Computed values

Compound, Space group, Case, Method, Remark, A_iso(⁴⁷Ti) [MHz], Dipolar hyperfine constant T for ⁴⁷Ti (A∥ = a_iso + 2T) [MHz]
anatase titanium dioxide, "I4₁/amd, tetragonal", "iron replacing titanium, charge +2, spin 2, about Cs symmetry, nucleus: Ti with 6 O at 1.89 to 2.03 Å, 3.02 Å from the atom with the most spin", HSE06, "hardly checked against measurements for such a metal; a lower, rearranged state exists", -1.39, -0.23